{"compound": "BaTa2O11As2", "space_group": "R-3c, No. 167", "method": "DFT-r2SCAN", "crystallographic density D_x [g/cm³]": 5.87, "energy relative to the most stable decomposition products [meV atom⁻¹]": -15, "cohesive energy E_c [eV atom⁻¹]": 5.89}